PET-OMat-S (machine-learned potential) gives TiGaAl2 (space group #139) a formation energy of -0.40 eV per atom.

GAM predicts that MnRe3Ga4Si4 (space group I4mm) (+3% uniaxial strain along [110]) has a volume of 13.1 Å³ per atom.

r2SCAN gives Ca2AgAl7 (space group #115) a volume of 20.7 Å³ per atom.

LDA predicts that CrAl2Ga2 (space group #69) (remark: doubtful: the cell and its end members may not have kept one structure) has an energy of mixing from CrGa4 and CrAl4 in the Im-3m structure of -7.111 meV/atom.

LDA predicts that InAsO4 (space group #88) has a lowest optical phonon at the zone centre (negative if imaginary) of 119.1 cm⁻¹.

PBEsol predicts that zinc-blende BN (+3.6% uniaxial strain along [001]) has a lowest optical phonon at the zone centre (negative if imaginary) of 1001 cm⁻¹.

PBEsol predicts that Al4AsSe3 (space group #139) has a volume of 19.1 Å³ per atom.

HSE06 predicts that Sc2RuPt (space group #123) has an elastic constant C33 of 297.3 GPa, an elastic constant C44 of 68.58 GPa, a Poisson's ratio (Hill average) of 0.279, a longitudinal speed of sound in a polycrystal of 5.272 km/s, a transverse speed of sound in a polycrystal of 2.919 km/s and an elastic Debye temperature of 377.9 K.

PBEsol gives Li3TaS3Te (space group #160) (remark: doubtful) an electron effective mass of 1.71 electron masses.

r2SCAN gives LaSc2In3 (space group #123) a lowest optical phonon at the zone centre (negative if imaginary) of 70.17 cm⁻¹.

HSE06 predicts that NbZn2Ga (space group P4/mmm) has a lowest optical phonon at the zone centre (negative if imaginary) of 156.8 cm⁻¹.

PET-OMat-S (machine-learned potential) predicts that Cu3Au-type Pd3Sn (+1.2% biaxial strain in the (001) plane) has a lowest optical phonon at the zone centre (negative if imaginary) of 96.37 cm⁻¹.

HSE06 gives ZrSn2S5Se (space group #8) a calculated smallest direct gap of 1.478 eV.

r2SCAN predicts that BaCa2Mg6Sb6 (space group #162) has a formation energy of -0.89 eV per atom.

PBEsol gives Ta4WMoAg2 (space group Amm2) a calculated band gap of 0.00 eV.

PET-OMat-S (machine-learned potential) gives Sc2MnNiAu8 (space group #139) a volume of 17.6 Å³ per atom.

r2SCAN predicts that Zr2PdGa (space group #123) has a lattice constant a of 3.068 Å, a lattice constant c of 7.803 Å, a density of 8.108 g/cm³ and a mean distance to the nearest neighbour of 2.913 Å.

PET-MAD-S 1.6+D3(BJ) (machine-learned potential) gives NaInSTe (space group #9) a shear modulus (Hill average) of 7.03 GPa, a Young's modulus (Hill average) of 19.30 GPa, a Poisson's ratio (Hill average) of 0.372, a longitudinal speed of sound in a polycrystal of 2.933 km/s, a transverse speed of sound in a polycrystal of 1.323 km/s and an elastic Debye temperature of 141.8 K.

PET-OMAD-S (machine-learned potential) gives InAl4GaN6 (space group Cm) a shear modulus (Hill average) of 98.63 GPa, a Young's modulus (Hill average) of 250.6 GPa, a highest zone-centre vibration of the computed cell of 743.5 cm⁻¹, an energy of mixing from InGa5N6 and InAl5N6 in the P31m structure of -4.287 meV/atom, a Poisson's ratio (Hill average) of 0.271 and a Vickers hardness (empirical estimate) of 14.89 GPa.

r2SCAN gives Y4SiSeS2 (space group #10) a volume of 22.9 Å³ per atom.

PBEsol gives Ga3AlP4 (space group #160) (-2.4% uniaxial strain along [0001]) a mean transverse strain of 0.498 %.

r2SCAN gives Sc5GaN6 (space group Pmmm) a density of 4.692 g/cm³, a mean distance to the nearest neighbour of 2.217 Å, a lattice constant a of 3.160 Å, a lattice constant b of 4.496 Å, a lattice constant c of 9.432 Å and a mean distance from the Ga site to its 6 nearest neighbours of 2.203 Å.

PBEsol predicts that Ba2HgO2Br2 (space group C2/m) (-1.2% uniaxial strain along [001]) (remark: without LO-TO splitting) has a highest zone-center phonon of 578 cm⁻¹.

MS-B86bl predicts that V3Cu (space group #65) (at 20 GPa) has a volume of 11.7 Å³ per atom.

PBEsol predicts that RbBiSTe (space group #160) has a long-wavelength refractive index (mean over directions) of 3.137.

r2SCAN gives CdZn4O5 (space group #160) (+2% biaxial strain in the (0001) plane) (remark: without LO-TO splitting) a highest zone-center phonon of 567 cm⁻¹.

PET-MAD-S 1.6 (machine-learned potential) predicts that A15 V3Au (space group #223) (+0.8% biaxial strain in the (110) plane) has a lowest optical phonon at the zone centre (negative if imaginary) of 75.32 cm⁻¹.

SevenNet-l3i5 (machine-learned potential) predicts that CrRu2Sn (space group #166) has a formation energy of -0.09 eV per atom.

WC predicts that Gd3ScO (space group #221) (at 1.5 GPa) (remark: not the ground state) has a density of states within about 0.2 eV of the Fermi level of 0.977 states/eV per atom, a spin polarisation near the Fermi level of -28.67 % and a largest spin moment on one atom of 6.982 μB.

PBE0 gives Cs2PbF6 (space group P-3m1) (at 1.5 GPa) a calculated smallest direct gap of 6.758 eV.

r2SCAN predicts that CdHg4SSe4 (space group #119) has a formation energy of -0.35 eV per atom.

HSE06 gives Hg2Zn3CdSe6 (space group P1) a volume of 26.0 Å³ per atom.